Computed values

r2SCAN+rVV10 run on SbTeAt in P3m1 finished: average Bader volume of Sb = 26.0 Å^3, average Bader volume of Te = 40.7 Å^3, average Bader volume of At = 45.5 Å^3
r2SCAN+rVV10 run on (O2)ZrF5 in Cmmm, orthorhombic finished: energy above hull (E_hull) = 67 meV per atom, crystal binding energy relative to isolated atoms = 4.54 eV per atom, ρ_calc = 3.26 g/cc
r2SCAN+rVV10 run on C9H6BrNO2 in P21/c, monoclinic finished: energy above hull (E_hull) = 238 meV per atom, crystal binding energy relative to isolated atoms = 5.25 eV per atom, ρ_calc = 1.90 g/cc
DFT-r2SCAN run on LaRuSn2 in Cmcm, orthorhombic finished: optical absorption per unit volume of a small spherical particle in water between 400 and 700 nm = 18 μm²/μm³, optical absorption per unit volume of a small spherical particle in water between 700 and 1350 nm = 7.9 μm²/μm³
r2SCAN shifted to the HSE06 gap run on SnAs2O4 in P21/c, monoclinic finished: refractive index n for 589 nm light polarised at 44° to the c axis = 2.08, refractive index at 589 nm for light polarized along b = 2.12, principal refractive index at 589 nm (22° from a) = 2.15
DFT-r2SCAN run on CsIF2 in P63/mmc, hexagonal finished: formation energy per atom = -2.0 eV per atom
DFT-r2SCAN run on ZnCo4S8 in F-43m, cubic finished: free-carrier plasma energy without interband screening = 2.02 eV, energy of the lowest-lying plasmon = 21.57 eV, percentage of solar radiation absorbed by an opaque slab = 60 %, luminous transmittance of a 10 nm thick film = 35 %, average interband ε₂ between 800 and 2500 nm = 13
DFT-r2SCAN run on Na5Am3O8 in R-3m, rhombohedral finished: Fermi-level density of states g(E_F) in the presence of SOC = 0.43 per eV per atom